{"compound": "GaAlNP", "space_group": "P3m1", "system": "at 6 GPa", "method": "PBEsol", "volume strain εV [%]": -4.841}
{"compound": "Ca2SbTaO6", "space_group": "I4/m", "system": "at 2 GPa", "method": "PBE", "volume strain εV [%]": -1.512}
{"compound": "InB3N2As2", "space_group": "R3m", "system": "at 12 GPa", "method": "PBEsol", "volume strain εV [%]": -6.987}
{"compound": "Sb2PCl", "space_group": "P3m1", "system": "at 6 GPa", "method": "PBEsol", "volume strain εV [%]": -9.841}
{"compound": "AlYO3", "space_group": "P3m1", "system": "at 6 GPa", "method": "PBEsol", "volume strain εV [%]": -5.910}
{"compound": "PbCaHf2O6", "space_group": "P4/mmm", "system": "at 3 GPa", "method": "PBEsol", "volume strain εV [%]": -1.600}
{"compound": "ScGe2InTe5", "space_group": "P3m1", "system": "at 4 GPa", "method": "rev-vdW-DF2", "volume strain εV [%]": -8.708}
{"compound": "La2NiZnSb4", "space_group": "P-4m2", "system": "at 4 GPa", "method": "PBEsol", "volume strain εV [%]": -4.758}
{"compound": "ZrSnSe4", "space_group": "P-4m2", "system": "at 3 GPa", "method": "PBE", "volume strain εV [%]": -4.855}
{"compound": "MoReS4", "space_group": "P-6m2", "system": "at 2 GPa", "method": "PBE+D3(BJ)", "volume strain εV [%]": -3.343}
{"compound": "SnP3", "space_group": "R-3m", "system": "at 4 GPa", "method": "PBE", "volume strain εV [%]": -8.297}
{"compound": "PbGeTi2O6", "space_group": "P4/mmm", "system": "at 10 GPa", "method": "PBEsol", "volume strain εV [%]": -4.574}
{"compound": "BeAl", "space_group": "P-6m2", "system": "at 2 GPa", "method": "LDA", "volume strain εV [%]": -1.924}
{"compound": "CeIr5", "space_group": "P6/mmm", "system": "at 5 GPa", "method": "r2SCAN", "volume strain εV [%]": -1.857}
{"compound": "BaAl4", "space_group": "I4/mmm", "system": "at 2 GPa", "method": "r2SCAN", "volume strain εV [%]": -3.405}
{"compound": "4H-SiC", "space_group": "P63mc", "system": "at 4 GPa", "method": "PBEsol", "volume strain εV [%]": -1.730}
{"compound": "CrMoN2", "space_group": "P-3m1", "system": "at 4 GPa", "method": "PBE", "remark": "doubtful", "volume strain εV [%]": -1.125}
{"compound": "In2B3N3As2", "space_group": "R3m", "system": "at 6 GPa", "method": "r2SCAN+rVV10", "volume strain εV [%]": -5.969}
{"compound": "ordered Hg3P0.5As0.5", "space_group": "P-6m2", "system": "at 1 GPa", "method": "PBE+D3(BJ)", "volume strain εV [%]": -1.880}
{"compound": "layered perovskite Sr2MoO4", "space_group": "I4/mmm", "system": "at 8 GPa", "method": "PBEsol", "volume strain εV [%]": -4.645}
{"compound": "Si3GeSn2", "space_group": "I-4m2", "system": "at 2 GPa", "method": "PBEsol", "volume strain εV [%]": -2.761}
{"compound": "Y2CoAl8", "space_group": "P4/mmm", "system": "at 10 GPa", "method": "PBE", "volume strain εV [%]": -9.077}
{"compound": "Ba2CuTe3", "space_group": "P-6", "system": "at 4 GPa", "method": "PBEsol", "volume strain εV [%]": -13.56}
{"compound": "ordered Hf0.5Zr0.5Se2", "space_group": "P-4m2", "system": "at 3 GPa", "method": "PBEsol", "volume strain εV [%]": -3.140}